Computed values

Formula  Space group  Theory  First-neighbor distance r(Sr–Au) [Å]  First-neighbor distance r(Ba–Au) [Å]
Ba7SrAu3  Cm  r²SCAN+rVV10  3.15  3.22